Calculated properties

## reaction AlH(hfac)* → Al(hfac)* + H* on Ru(0001), hfac: hexafluoroacetylacetonate
rev-vdW-DF2 results
remark: this method missed its lab check
barrier height from the adsorbed reactant to the transition state: 0.05 eV

## reaction Mo(C6H6)(CO)3* → Mo(cyclo[CCHCHCHCHCH])(CO)3* + H* on Mo(110) precovered with 11.4 O per nm², 1.75 nm² cell
r2SCAN+rVV10//rev-vdW-DF2 results
remark: the same calculation in rev-vdW-DF2 missed its lab check on clean surfaces' barriers; the layer rearranges into a higher form than its reference, and a lower one may exist; the layer has a lower arrangement that the search missed
barrier height from the adsorbed reactant to the transition state: 1.98 eV

## *CH₃C(CH₂)(CH₃)N → *CH₃C(CH₃)N + *CH₂ on the Al-terminated (110) facet of Al₃Ta
optB88-vdW//rev-vdW-DF2 results
remark: the same calculation in rev-vdW-DF2 missed its lab check
barrier height from the adsorbed reactant to the transition state: 0.94 eV

## the reaction Al(C2H5)(acac)* → Al(acac)* + C2H5* on Al/Ir-terminated IrAl(110), acac: acetylacetonate
rev-vdW-DF2 results
remark: this method missed its lab check
barrier height from the adsorbed reactant to the transition state: 0.84 eV

## the reaction RhCl(PF3)2* → RhCl(PF3)* + PF3* on Rh(111) precovered with 5.7 NH per nm², 1.57 nm² cell
optB88-vdW//rev-vdW-DF2 results
remark: the same calculation in rev-vdW-DF2 missed its lab check on clean surfaces' barriers; the barrier may be too high, as the path starts above the reactants' lowest state; an earlier saddle may be higher
barrier height from the adsorbed reactant to the transition state: 0.71 eV
E_a,app (from the gas-phase reactant): -2.52 eV
E_TS(covered) − E_TS(clean), both relative to the gas phase: 0.74 eV

## dissociation of adsorbed Ti(N(CH₃)₂)4 into adsorbed Ti(N(CH₃)₂)3 and N(CH₃)₂ on Al-terminated Al₃Ti(110)
rev-vdW-DF2 results
remark: this method missed its lab check; the barrier may be too low, as DFT didn't follow the whole path
barrier height from the adsorbed reactant to the transition state: 0.46 eV
E_a,app (from the gas-phase reactant): -1.09 eV

## the reaction CH3CHCHC* → CH3CCHC* + H* on Al-terminated θ-CuAl2(001)
optB88-vdW//rev-vdW-DF2 results
remark: the same calculation in rev-vdW-DF2 missed its lab check
barrier height from the adsorbed reactant to the transition state: 1.33 eV

## SiH₂N(CH₃)₂* dissociation to N(CH₃)₂* and SiH₂* on the silicon-terminated hexagonal MoSi₂(10-11) surface
optB88-vdW//rev-vdW-DF2 results
remark: the same calculation in rev-vdW-DF2 missed its lab check; the surface itself rearranges; further bonds break past the saddle
barrier height from the adsorbed reactant to the transition state: 0.36 eV

## TaN(10-11) surface reaction Ta(NH₃)I₅* → Ta(NH₃)I₄* + I* (ε phase, N-terminated slab)
optB88-vdW//rev-vdW-DF2 results
remark: the same calculation in rev-vdW-DF2 missed its lab check
barrier height from the adsorbed reactant to the transition state: 0.02 eV

## reaction Ir(Cp)* → Ir(cyclo[CCHCHCHCH])* + H* on Ir(111)
rev-vdW-DF2 results
remark: this method missed its lab check
barrier height from the adsorbed reactant to the transition state: 1.43 eV

## the reaction SiH3OC(CH3)(CHC(CH3)(O))* → SiH2OC(CH3)(CHC(CH3)(O))* + H* on Co/Si-terminated CoSi2(110)
r2SCAN+rVV10//rev-vdW-DF2 results
remark: the same calculation in rev-vdW-DF2 missed its lab check; a lower, chelated state may have been missed; it probably has a faster way to split
barrier height from the adsorbed reactant to the transition state: 0.19 eV

## surface reaction cyclo[CH₂CH₂CH₂CH₂CH](ads) → cyclo[CH₂CH₂CH₂CHCH](ads) + H(ads) on NiAl(110) with mixed Al/Ni termination
RPBE//rev-vdW-DF2 results
barrier height from the adsorbed reactant to the transition state: 0.62 eV

## surface reaction SiH₂N(C(CH₃)(NCH(CH₃)₂))(CH(CH₃)₂)(ads) → iPr-amd(ads) + SiH₂(ads) on Cu(111), iPr-amd: N,N'-diisopropylacetamidinate
optB88-vdW//rev-vdW-DF2 results
remark: the same calculation in rev-vdW-DF2 missed its lab check
barrier height from the adsorbed reactant to the transition state: 0.84 eV

## reaction Si2H6* → 2 SiH3* on Si-terminated MnP-type RhSi(011) (axes b < a < c)
r2SCAN+rVV10//rev-vdW-DF2 results
remark: the same calculation in rev-vdW-DF2 missed its lab check; the barrier may be far too high, as the path may not begin at the reactant's lowest pose; only an estimate, as no saddle converged
barrier height from the adsorbed reactant to the transition state: 0.72 eV
E_a,app (from the gas-phase reactant): -0.33 eV

## CH₂C(CH₂)NC(a) → CH₂CCH₂(a) + CN(a), NiSi(111), Ni/Si termination
rev-vdW-DF2 results
remark: this method missed its lab check
barrier height from the adsorbed reactant to the transition state: 0.86 eV

## WOCl₃* → WOCl₂* + Cl* on the Si-terminated tetragonal WSi₂(112) surface
r2SCAN+rVV10//rev-vdW-DF2 results
remark: the same calculation in rev-vdW-DF2 missed its lab check; the surface itself rearranges; the top lies below the separated reactants or products
barrier height from the adsorbed reactant to the transition state: -0.02 eV

## reaction Ru(Me-amd)(CO)* → Ru(Me-amd)* + CO* on Al-terminated RuAl(100), Me-amd: N,N'-dimethylacetamidinate
r2SCAN+rVV10//rev-vdW-DF2 results
remark: the same calculation in rev-vdW-DF2 missed its lab check
barrier height from the adsorbed reactant to the transition state: 2.41 eV

## *SiF₂CH₃ → *CH₃ + *SiF₂ on the Si-terminated (110) facet of Mo₅Si₃
RPBE//rev-vdW-DF2 results
barrier height from the adsorbed reactant to the transition state: 1.00 eV

## the reaction Ti(CH3)(Cp)* → Ti(CH3)* + (Cp)* on Si-terminated C49-TiSi2(021) (axes a < c < b)
r2SCAN+rVV10//rev-vdW-DF2 results
remark: the same calculation in rev-vdW-DF2 missed its lab check; a much lower path may exist; DFT didn't follow the whole path
barrier height from the adsorbed reactant to the transition state: 1.80 eV

## reaction Si2H6* → 2 SiH3* on Si-terminated ZrSi2(021) (axes c < a < b)
RPBE//rev-vdW-DF2 results
remark: a pose with a barely broken bond is lower; DFT didn't follow the whole path; the reactant is unbound in this method, so this means little
barrier height from the adsorbed reactant to the transition state: 0.01 eV

## splitting of CH₃CH* into co-products CH₃* and CH* on the (0001) face of cobalt
r2SCAN+rVV10//rev-vdW-DF2 results
remark: the same calculation in rev-vdW-DF2 missed its lab check
barrier height from the adsorbed reactant to the transition state: 1.09 eV

## the reaction Ti(NH)F2* → Ti(NH)F* + F* on N/Ti-terminated TiN(100)
rev-vdW-DF2 results
remark: this method missed its lab check
barrier height from the adsorbed reactant to the transition state: 1.75 eV

## C₂H₅* → CH₃* + CH₂* on Ru/Si-terminated RuSi(110) with the CsCl structure
rev-vdW-DF2 results
remark: this method missed its lab check
barrier height from the adsorbed reactant to the transition state: 1.69 eV

## *SiCl₂CH₃ → *CH₃ + *SiCl₂ on the Si-terminated (10-12) facet of TaSi₂
RPBE//rev-vdW-DF2 results
barrier height from the adsorbed reactant to the transition state: 0.81 eV